Calculated properties

MgSiO3 post-perovskite(110) (space group No. 63), 10.3 Å film | SevenNet-0 (machine-learned potential) | surface energy per unit area 1.19 J m-2
lithium lutetium sulfide (LiLuS2) (space group No. 141), (101)-oriented surface, 9.5 Å film | HISS+SOC (remark: doubtful: it includes the strain energy of another functional's geometry) | surface energy per unit area 0.55 J m-2
V4O9Br (space group Cm), close pair | PBEsol+DMFT (remark: doubtful: the result may have an error that comes from the set-up or the analysis) | largest long-lived d-shell local moment in the paramagnetic state 0.896 μ_B | max. d-shell μ_inst 1.696 μ_B
I2 O2 Sr2 Zn1 (space group No. 139), two-dimensional structure, 2 layers | HSE06+D3 | ionisation energy 6.17 eV
Cd1 Se5 Sn5 Te1 (space group No. 8) | B1WC (remark: doubtful: the cells may differ in a second way, such as a distortion that only some of them made, so their differences needn't come from the stated change) | computed Eg 0.85 eV
Ag2 Ge1 Te3 (space group No. 36) | DFT-HSE06 | formation energy from the elements -0.15 eV/atom
La-Sc-Pd compound La3ScPd12 (space group No. 123), neutral native lanthanum interstitial (La_i), 32-atom cell | r²SCAN+SOC | N(E) within ~0.4 eV of EF 0.274 states/eV per atom
H4 Hf4 I4 Se3 Te1 (space group No. 160) | r²SCAN+D3(BJ) | electron effective mass m* 0.65 m_0
lanthanum iridium rhodium germanide (La2Ir3RhGe4) (space group No. 115), neutral hydrogen interstitial (H_i), 30-atom cell | rev-vdW-DF2 | N(E) within ~0.4 eV of EF 0.547 states/eV per atom
ilmenite-type ZnSiO3 (space group No. 148), germanium on the silicon site (GeSi), 1 in 8 | DFT-HSE06 | lattice parameter a 4.772 Å | unit-cell parameter c 13.83 Å | average nearest-neighbor distance at the 6-coordinate dopant site 1.880 Å | change in cell volume per atom 1.308 %
Mg4ZnNi3O8 (space group P-6m2) | DFT-r2SCAN | formation energy from the elements -2.00 eV/atom
Fe-Co compound FeCo2 (space group No. 12), (001)-oriented surface, 7.9 Å film | DFT-HSE06 | computed Eg 0.00 eV
rhombohedral SmOF | DFT-PBEsol | lattice parameter a 3.872 Å | unit-cell parameter c 19.24 Å | ρ_calc 7.393 g/cm3 | ⟨dNN⟩ 2.337 Å | minimum nearest-neighbour distance 2.275 Å; vs measured: a = 3.907, c = 19.45 Å (rhombohedral, hexagonal axes); SmOF (phase not stated): density 7.17 g/cm³
W2CoRuCu3Ni (space group C2/m) | DFT-PBEsol | net magnetization 0.09 Bohr magnetons per atom
ordered HfS0.5Se1.5 (space group No. 11), two-dimensional structure, 2 layers | MACE-MPA-0+D3(BJ) (machine-learned potential) | cleavage energy Ecl 0.46 J m-2
Ga2 N8 Si3 Zn3 (space group No. 35), antimony on the zinc site (SbZn) (4-fold site), 1 in 6 | DFT (LDA) (remark: doubtful) | total spin magnetic moment of the cell 0.000 μ_B | maximum local spin moment 0.000 μ_B
Mg2Ge2Se2STe3 (space group Cm) | WC (remark: doubtful: the gap is so narrow that the bands may be crossed or inverted) | computed Eg 0.12 eV
Ag-Cu compound AgCu (space group No. 166) | vdW-DF | N(E) within ~0.4 eV of EF 0.287 states/eV per atom
SrRuO3 (space group C2221) | vdW-DF | N(E) within ~0.4 eV of EF 0.610 states/eV per atom
sodium lithium actinium phosphide (NaLi2AcP2) (space group No. 164), neutral hydrogen interstitial (H_i), 54-atom cell, from the pure elements | DFT-PBEsol | ΔEf 0.75 eV
titanium tungsten carbide (Ti4W4C5) (space group No. 160), boron on the carbon site (BC) (site 2 of 3), 1 in 10 | DFT-PBEsol | N(E) within ~0.4 eV of EF 0.448 states/eV per atom
antifluorite Mg2Ge (space group Fm-3m) | DFT-PBEsol (remark: doubtful: the gap is so narrow that the bands may be crossed or inverted) | computed Eg 0.08 eV; vs measured: band gap 0.57 eV (CaF2 type, indirect, optical)
Au3 S2 Se2 Ta1 (space group No. 35) | DFT-HSE06 | mean interatomic distance between sulfur and its 4 nearest neighbouring atoms 2.459 Å
Mg-Au-Ag compound Mg3AuAg2 (space group No. 123), (101)-oriented surface, 9.3 Å film | DFT-HSE06 | N(E) within ~0.2 eV of EF 0.318 states/eV per atom
Ti4WC4N (space group R-3m), P substituting for N, 1 in 4 | DFT-PBEsol | N(E) within ~0.4 eV of EF 0.326 states/eV per atom
C3 N1 Ti3 V1 (space group No. 160) | DFT (LDA) (remark: doubtful: it includes the strain energy of another functional's geometry) | formation energy from the elements -1.18 eV/atom
N1 Nb1 O2 Sr1(100) (space group No. 108), 8.3 Å film | vdW-DF2 | ionisation energy 4.86 eV
barium manganese fluoride (BaMnF4) (space group No. 36), (010)-oriented surface, 7.5 Å film | DFT-r2SCAN (remark: not the ground state) | computed Eg 2.90 eV
U4Sb4BiAs3 (space group I-42m) | DFT-PBEsol | N(E) within ~0.4 eV of EF 2.068 states/eV per atom | spin polarization ratio near the Fermi energy 72.64 % | maximum local spin moment 1.553 μ_B | mixing energy relative to USbBi and USbAs in the P4/nmm structure 15.11 meV/atom
Nb-Co-Sn compound Nb2Co3Sn (space group No. 194) | MACE-MPA-0 (machine-learned potential) | G_VRH 61.27 GPa | isotropic Young's modulus in the Voigt–Reuss–Hill (VRH) scheme 166.8 GPa | C11 317.7 GPa | C12 142.7 GPa | C13 156.1 GPa | C33 264.9 GPa
C4 Hf8 N1 (space group No. 166), silicon on the carbon site (SiC) (site 1 of 2), 1 in 8 | DFT-r2SCAN | energy of substitution 2.79 eV
Mg-La compound Mg8La (space group No. 139), (110)-oriented surface, 13.6 Å film | DFT-HSE06 (remark: doubtful: it includes the strain energy of another functional's geometry) | surface energy per unit area 0.76 J m-2